At the DFT (r2SCAN) level, Zn5MoHf6 (Cmmm, no. 65) shows a plasma energy ħω_p of 2.61 eV, an rms band velocity at the Fermi level of 2.71 ×10⁵ m/s, a ρ·λ of 20.6 ×10⁻¹⁶ Ω m², a minimum plasma energy ħω_p of 2.02 eV, a max. plasma freq. of 3.09 eV and a ρ × λ (best axis) of 15.3 ×10⁻¹⁶ Ω m². According to DFT (r2SCAN), In6Pt10Pd (C2/m, no. 12) has a plasma energy ħω_p of 4.39 eV, an rms band velocity at the Fermi level of 6.33 ×10⁵ m/s, a ρ·λ of 17.7 ×10⁻¹⁶ Ω m², a minimum plasma energy ħω_p of 3.26 eV, a max. plasma freq. of 5.04 eV and a ρ × λ (best axis) of 14.8 ×10⁻¹⁶ Ω m².